Calculated properties

intermetallic AuAl (P2<sub>1</sub>/m, no. 11), Cl at an interstitial site (Cl<sub>i</sub>), with one Au atom displaced from its lattice site, β = 92° | PBEsol + defect scattering theory (remark: not checked against measurements; less reliable, as a host atom has left its site; may depend on the cell's size) | isotropic average of the dilute-limit defect resistivity per at.%: 29.3 μΩ cm per at.%
SiHCl3 adsorbed on bare GaN(10-10), coverage 1.01 per nm², reacted: split into SiHCl2 (on Ga and N) and Cl (on Ga), 1 Si-Cl bond opened | rev-vdW-DF2//r2SCAN+rVV10 (remark: not checked against measurements; other products may be lower) | E<sub>ads</sub> for reactive adsorption from the gas phase (negative if exothermic): -2.81 eV
the reaction Ru(CH2CHCHCH2)(PhEt)* + O* → Ru(cyclo[C(CHCH3)CHCHCHCHCH])(CH2CHCHCH2)* + OH* on Ru(0001) precovered with 7.5 O per nm², 1.59 nm² cell, PhEt: ethylbenzene | RPBE//rev-vdW-DF2 (remark: an adsorbate's ring lies on the surface, and has nearly left its metal; an adsorbed state may be short-lived; the barrier may be far too high, as the path may not begin at the reactant's lowest pose; the barrier may be too low, as DFT didn't follow the whole path) | transition-state energy relative to the separately adsorbed reactants: 1.56 eV
α-cristobalite SiO<sub>2</sub>(101) surface with a single-silanol density of 4.9 nm⁻², reaction O-Co(MeCp)* + H2O → O-Co(OH)* + MeCpH (co-reactant's ligand exchange; following O-H* + Co(MeCp)2 → O-Co(MeCp)* + MeCpH; the grafted Co is bonded to one O and one OH of the surface), in-plane supercell area 1.63 nm² | r2SCAN+rVV10 (remark: the reference surface relaxed to a lower form) | zero-point correction to E<sub>a</sub> from the adsorbed state: -0.15 eV | zero-point correction to E<sub>TS</sub>, with the separated reactants as the zero of energy: 0.00 eV | change in zero-point energy on adsorption, before reaction: 0.15 eV | ZPE correction to the reaction energy, separated reactants → separated products: 0.05 eV
(0001) surface of β-Si<sub>3</sub>N<sub>4</sub> bearing 6.0 NH<sub>2</sub> and 6.0 NH per square nanometer, gain peak (mostly the scissor of NH2 bonded to Si) in the infrared difference spectrum (after less before, reacting groups only, field normal to the surface, 20 cm-1 line width) of the step Ru(chd)(CO)3 → Ru(chd)(CO)2* + CO (chd = 1,3-cyclohexadiene), 1.5 nm² per periodic cell | r2SCAN+rVV10 (remark: such values missed their lab check in r2SCAN+rVV10; the product may have lower forms) | harmonic vibrational frequency: 1567 cm⁻¹
hydroxylated monoclinic HfO<sub>2</sub> (-111) facet with 2.3 terminal OH and 2.3 μ-OH groups per nm², C atom (in C10H24N3W; bonded to 3 H and C; 4.8 Å above the adsorbate-free surface's top heavy atom; one of 3 alike) of the adsorbed product of the step O-H* + W(NtBu)2(NMe2)2 → O-W(NtBu)2(NMe2)* + HNMe2, θ = 0.76 nm⁻² | PBEsol ΔSCF on r2SCAN+rVV10 geometries (remark: its lab check passed, but had no case like this; the product may have lower forms) | binding energy E<sub>b</sub> of the carbon 1s level with respect to the vacuum level of the surface without adsorbates (calibrated to one measured line): 290.00 eV
wurtzite ZnO, Cu–Mg defect pair (CuZn–MgZn), charge 0, spin 1/2, about C1 symmetry, nucleus: Mg with 4 O at 1.95 to 1.97 Å, part of the defect, 3.24 Å from the atom with the most spin | r2SCAN on HSE06 geometries (remark: the isotropic part lacks core polarization) | isotropic HFCC of magnesium-25: 0.28 MHz | ²⁵Mg axial hyperfine parameter b (A∥ = a + 2b): -0.12 MHz
dissociation of adsorbed Al(CH<sub>3</sub>)<sub>3</sub>F into adsorbed Al(CH<sub>3</sub>)<sub>3</sub> and F on the Al/Ru-terminated RuAl(110) surface | harmonic transition-state theory on rev-vdW-DF2 (remark: this method missed its lab check on barriers; a bond is so stretched that an adsorbate may be little more than its pieces; only an estimate, as no saddle converged) | decadic logarithm of the forward rate coefficient in s⁻¹ at 200 °C: 9.7 | decadic logarithm of the forward rate coefficient in s⁻¹ at 300 °C: 10.2 | decadic logarithm of the forward rate coefficient in s⁻¹ at 400 °C: 10.6
gas-phase ion-pair formation e⁻ + SnH(NMe2) → SnH⁻ + NMe2⁺ (rearranged) + e⁻ | ωB97M-V//ωB97X-D3(BJ) (remark: not checked against measurements) | thermochemical threshold at 0 K: 7.32 eV
diamond cubic Si (Fd-3m), Pt on Si's site next to Sb on Si's site, in its lowest form at each charge | HSE06 hybrid DFT | shift of the defect formation energy on -1.5% hydrostatic volume change, q = +1, Fermi level pinned at the valence band maximum: 91 meV | shift of the defect formation energy on +1.5% hydrostatic volume change, q = +1, Fermi level pinned at the valence band maximum: -89 meV | change in defect formation energy at -2% biaxial strain in the (001) plane, most favorable orientation, charge state +1, Fermi level at the VBM: 58 meV | change in defect formation energy at +2% biaxial strain in the (001) plane, most favorable orientation, charge state +1, Fermi level at the VBM: -92 meV | change in defect formation energy at -1% strain under uniaxial stress along [110] for charge state +1, most favorable orientation, Fermi level at the VBM: 44 meV | change in defect formation energy at +1% strain under uniaxial stress along [110] for charge state +1, most favorable orientation, Fermi level at the VBM: -86 meV
polar Pca2₁ phase of ZrO<sub>2</sub> with 3.12 cat.% Be and compensating vacancies on 1.56% of O sites, Zr<sub>31</sub>BeO<sub>63</sub> SQS supercell, one configuration, matched to the polar phase's (111) plane at +2% biaxial strain, own lowest-energy orientation | DFT (PBEsol) (remark: not checked against measurements) | shortest pseudocubic lattice parameter: 5.087 Å | intermediate edge length of the pseudocubic cell: 5.109 Å | largest of the three pseudocubic cell lengths: 5.297 Å
Mo segregant at the N-terminated Rh(111)/TiN(111) coincidence interface, area per solute 1.00 nm², supercell with 16:13 surface cells, rotation angle 13.9°, in-plane strains in TiN of -0.4% and -0.4% | DFT (PBEsol) (remark: the same calculation in r2SCAN missed its lab check; an idealized interface, with no sites tried inside the TiN) | ΔW<sub>sep</sub> per solute atom (Rice-Wang), solute on the TiN fracture surface, negative for embrittlement: 0.42 eV
Be/Hf co-substituted AlN in the layered hexagonal phase, kept flat, with cation-site fractions of 8.33% and 8.33%, respectively, fully relaxed, single Al<sub>40</sub>Be<sub>4</sub>Hf<sub>4</sub>N<sub>48</sub> SQS | DFT (PBEsol) (remark: not checked against measurements) | energy difference from the wurtzite phase, E − E<sub>wurtzite</sub>: 142.5 meV per formula unit
gaseous TiI4, name: titanium tetraiodide | binary-encounter-Bethe (BEB) theory on G0W0 levels//ωB97X-D3(BJ) (remark: not checked against measurements) | electron collisional ionisation rate coefficient in a Maxwellian plasma with kT_e = 2 eV: 1.4e-15 m³/s | electron collisional ionisation rate coefficient in a Maxwellian plasma with kT_e = 3 eV: 9.9e-15 m³/s | electron collisional ionisation rate coefficient in a Maxwellian plasma with kT_e = 5 eV: 5.5e-14 m³/s | electron collisional ionisation rate coefficient in a Maxwellian plasma with kT_e = 10 eV: 2.3e-13 m³/s
perovskite SrTiO<sub>3</sub>:Bi,Sc (2 Bi_Sr + 2 Sc_Ti per 8 f.u.), single quasirandom supercell relaxed to zero stress, Cc, pseudocubic axes ordered a ≤ b ≤ c | PBEsol on r2SCAN+rVV10 geometries (remark: not checked against measurements) | site-averaged aa component of the Ti Born effective charge tensor: 6.53 e | bb component of the Born effective charge tensor averaged over Ti sites: 6.00 e | avg. Ti Born effective charge (BEC, cc component): 6.00 e | site-averaged aa component of the Sc Born effective charge tensor: 3.91 e | bb component of the Born effective charge tensor averaged over Sc sites: 4.60 e | avg. Sc Born effective charge (BEC, cc component): 4.60 e
wurtzite AlN (P6<sub>3</sub>mc, no. 186), C–Ga defect pair (CN–GaAl), charge +1, spin 1, about C1 symmetry, nucleus: C with 3 Al at 1.98 to 2.15 Å and 1 Ga at 2.00 Å, part of the defect and with the most spin | DD-PBE0 on HSE06 geometries | isotropic ¹³C hyperfine coupling constant: 18.7 MHz | ¹³C anisotropic hyperfine parameter b (A∥ = a + 2b): -28.8 MHz | atomic spin population (Voronoi partitioning): 1.217 electrons
amorphous ternary oxide containing indium and zinc in a mole ratio of 5 to 1, In atom (bonded to 5 O; 1.90 Å from the defect) at an O vacancy (charge +2; the missing O was bonded to 3 In; nearest metals In at 1.9 Å, In at 2.0 Å, In at 2.2 Å, In at 3.7 Å and In at 3.9 Å) | LAK on r2SCAN geometries (remark: such values missed their lab check, which had only other elements; a learned potential made the glass) | ¹¹⁵In nuclear quadrupole coupling constant (C_Q): -191 MHz
the reaction MoOCl4(g) + 2 Al(CH3)3(g) → Mo(s) + 2 Al(CH3)Cl2(g) + CO(g) + 3 CH4(g) | r2SCAN+rVV10//rev-vdW-DF2 (remark: this method missed its lab check, putting depositions too far uphill) | ZPE-uncorrected reaction energy (electronic energies only): -3.70 eV | ΔG at 200 °C with each gas at 1 bar: -5.38 eV | ΔG at 300 °C with each gas at 1 bar: -5.72 eV | ΔG at 400 °C with each gas at 1 bar: -6.05 eV
hydroxylated bixbyite In2O3(111), with 3.4 bridging OH per nm², surface In atom (bonded to 5 O, and to O of the adsorbate; 1.4 Å below the adsorbate-free surface's top heavy atom; one of 2 alike) beside the adsorbed product of the step OH* + CF3COOH → O2CCF3* + H2O, coverage 0.56 per nm² | r2SCAN on r2SCAN+rVV10 geometries (remark: the product may have lower forms) | atoms-in-molecules (AIM) charge on In in the ground state: 1.96 e | atoms-in-molecules (AIM) charge on In with the core vacancy present and its charge counted: 2.40 e | spread of the In 3d5/2 initial-state shifts across like atoms (highest minus lowest): 0.25 eV
bare tetragonal SrTiO3(001), TiO2-ended, ordered monolayer of the sulfonic acid C18H38O3S (R-SO3H → RSO3* + H*, R = octadecyl, H* on a surface anion) | optB88-vdW on rev-vdW-DF2 geometries (remark: not checked against measurements; a small difference, which magnifies errors) | differential reaction energy per molecule from 2.20 to 3.30 molecules/nm² (negative = favorable): -5.5 eV | differential reaction energy per molecule from 3.30 to 4.95 molecules/nm² (negative = favorable): -3.0 eV
(0001)-oriented wurtzite AlN between shorted (111)-oriented platinum electrodes, 8 cation planes thick, fcc Pt strained to fit the film, abrupt single-domain model, with 1 N added for each outermost cation at its top interface, polarized away from the top interface | r2SCAN+rVV10 (remark: not checked against measurements) | avg. out-of-plane polar cation–anion offset (bulk): 0.59 Å
reaction of adsorbed Zn(C<sub>2</sub>H<sub>5</sub>)<sub>2</sub>F with adsorbed WOF<sub>3</sub> to form adsorbed WO(C<sub>2</sub>H<sub>5</sub>)F<sub>3</sub> and Zn(C<sub>2</sub>H<sub>5</sub>)F on W(110) | r2SCAN+rVV10//rev-vdW-DF2 (remark: this method puts whole depositions too far uphill; an adsorbate has partly split) | surface reaction energy ΔE, each adsorbate in its own cell: 0.13 eV
amorphous ternary oxide containing indium and gallium in a mole ratio of 2 to 1, O atom (bonded to 4 In; 2.86 Å from the defect) at interstitial H (charge -1; as a hydroxyl; nearest metals In at 2.6 Å, In at 2.6 Å, Ga at 2.8 Å, Ga at 2.9 Å and In at 2.9 Å) | LAK on r2SCAN geometries (remark: such values missed their lab check; a learned potential made the glass; it may ionize in a larger cell; metals trap two of the electrons, and in HSE06 such forms are almost never as stable as charge +1; includes a lasting rearrangement of the glass) | ¹⁷O NMR quadrupolar coupling parameter C_Q: 1.88 MHz
hydroxylated β-Ga<sub>2</sub>O<sub>3</sub>(010) (5.8 terminal OH/nm², 5.8 bridging OH/nm²), O atom (in C9H21O3Ti; bonded to C and Ti; accepting an H bond from O; one of 3 alike) of the adsorbed product of the step O-H* + Ti(OiPr)4 → O-Ti(OiPr)3* + iPrOH, θ = 0.73 nm⁻² | r2SCAN on r2SCAN+rVV10 geometries (remark: the product may have lower forms) | atoms-in-molecules (AIM) charge on O in the ground state: -1.19 e | atoms-in-molecules (AIM) charge on O with the core vacancy present and its charge counted: -0.73 e | increase in the adsorbate's Bader electron population with the core hole (an overestimate of the charge transfer): 0.22 | spread of the O 1s initial-state shifts across like atoms (highest minus lowest): 0.31 eV